Calculated properties

| Formula | Case | Theory | Remark | Result |
|---|---|---|---|---|
| bare W(110) | O atom (bonded to H and C, and to W of the surface) of intact adsorbed acetic acid, coverage 0.88 per nm² | r²SCAN+rVV10 | at best metastable, as a reacted form is lower | bond length O-H 0.97 Å; bond length O-C 1.47 Å; bond length O-W (to the surface) 2.21 Å; height above the adsorbate-free surface's top heavy atom 2.2 Å |
| TiN/o-Hf₀.₅Zr₀.₅O₂/TiN stack in short circuit ((001)-oriented Pca2_1 film, Ti-terminated (111) electrodes) | film: 8 cation layers of ordered alloy, electrodes: rock-salt TiN strained to film, model: abrupt and single-domain, P reference: cubic fluorite, top interface: 1/2 F added per outermost cation, P direction: toward top | LDA on r²SCAN+rVV10 geometries | the same calculation in HSE06 missed its lab check; sensitive to spin | electron barrier (interface that the polarization points away from) 0.76 eV; electron barrier (interface that the polarization points toward) 0.61 eV; hole barrier (interface that the polarization points away from) 3.24 eV; hole barrier (interface that the polarization points toward) 3.39 eV |
| reaction Ta(N(CH3)2)(NH3)* → Ta(N(CH3)2)* + NH3* on N-terminated ε-TaN(10-11) | - | harmonic transition-state theory on optB88-vdW//rev-vdW-DF2 | the same calculation in rev-vdW-DF2 missed its lab check on barriers | log10 of the forward rate constant in s⁻¹ (200 °C) 4.6; log10 of the forward rate constant in s⁻¹ (300 °C) 6.0; log10 of the forward rate constant in s⁻¹ (400 °C) 6.9; log10 of the backward rate constant in s⁻¹ (300 °C, per site at unit coverages) 3.0 |
| transition state of the gas-phase reaction Hf(N(CH3)2)4 + cyclo[NHSiH2NHSiH2] → Hf(NHSiH2NHSiH2N(CH3)2)(N(CH3)2)3 | singlet path, step 2 of 2; second reactant: a molecular model of a silazane ring of two Si; surface modeled: silicon nitride | ωB97X-D3(BJ) | - | Si-N distance (bond that the reaction forms) 1.97 Å; Si-N Mayer bond order (bond that the reaction forms) 0.62 |
| H₃O⁺-assisted hydrolytic cleavage of the Si–O linkage of Si(OH)₃-OGe(OH)₃ (a molecular model of SiGe oxide) in water | microsolvated by 3 extra waters, 1 mol/L etchant, associative route | PBE0-D3(BJ)/SMD//B3LYP-D4 | this method missed its lab check; probably too high, as the hydronium must stay beside the bond | Gibbs energy of the reactant complex relative to the separated reactants (25 °C) 15.5 kJ/mol; Gibbs energy of the first transition state relative to the separated reactants (Si-O forms and H transfer, 25 °C) 79.5 kJ/mol; Gibbs energy of the first intermediate relative to the separated reactants (adduct, 25 °C) 79.8 kJ/mol; Gibbs energy of the second intermediate relative to the separated reactants (adduct, 25 °C) 85.5 kJ/mol; Gibbs energy of the product complex relative to the separated reactants (25 °C) 31.7 kJ/mol |
| bare AlN(10-10) | surface N atom (bonded to 2 Al, and to W of the adsorbate; 0.2 Å above the adsorbate-free surface's top heavy atom; one of 2 alike) beside reacted WF6 (split into F4W (on Al and N) and 2 × F (on Al)), coverage 1.08 per nm² | r²SCAN+rVV10 | other products may be lower | shortest bond length N-Al 1.90 Å; longest bond length N-Al 1.95 Å; bond length N-W (to the adsorbate) 1.85 Å |
| ZnF₂ surface with (110) orientation | ligand transfer F* + AlCl(CH3)2 → Cl* + AlF(CH3)2, which hands Cl to a top Zn atom (originally bonded to 5 F), lateral cell area of 1.65 nm² | r²SCAN+rVV10 | not checked against measurements | adsorption energy before reaction (negative if bound) -2.22 eV; reaction energy (from the separated reactants to the adsorbed products, before desorption) -1.90 eV; reaction energy (from the separated reactants to the separated products, in the surface's lowest form found) -0.47 eV |
| OH-terminated amorphous Al₂O₃ (7.2 OH nm⁻²) | reaction O-H* + InMe3 → O-InMe2* + CH4 (InMe3 = trimethylindium), 1.11 nm² periodic slab, gas held at 10 Pa | transition-state theory on optB88-vdW//r²SCAN+rVV10 | r2SCAN+rVV10 missed its lab check on sticking probabilities; one patch of a glass that a learned potential made; the slab has a lower form; with estimated vibrations | log10 of the reverse rate constant in s⁻¹ (250 °C) -3.2; log10 of the reaction probability per collision (250 °C) 0.0 |
| elementary step BHCl* + * → BCl* + H* on Co(0001) | - | r²SCAN+rVV10//rev-vdW-DF2 | the same calculation in rev-vdW-DF2 missed its lab check | activation barrier from the adsorbed reactant 0.10 eV |
| the gas-phase dissociative electron attachment e⁻ + GeF4(PH3) → GeF3(PH3) + F⁻ | - | r²SCAN-D4//ωB97X-D3(BJ) | not checked against measurements | thermochemical threshold energy at 0 K 1.69 eV |
| isolated system of one neutral helium atom and one neutral xenon atom | unrestricted formalism, lowest electronic state obtained | scalar-relativistic r²SCAN | - | expectation value of S² (1.4 Å apart) 0.00; expectation value of S² (1.5 Å apart) 0.00; expectation value of S² (1.6 Å apart) 0.00; expectation value of S² (1.8 Å apart) 0.00; expectation value of S² (2 Å apart) 0.00; expectation value of S² (2.2 Å apart) 0.00 |
| gas-phase dissociative electron attachment e⁻ + IrCp(PMe3) → Ir(PMe3)⁻ + Cp | - | B2GP-PLYP-D3(BJ)//ωB97X-D3(BJ) | not checked against measurements; a ground state's spin is unsure | thermochemical threshold energy at 0 K 2.82 eV |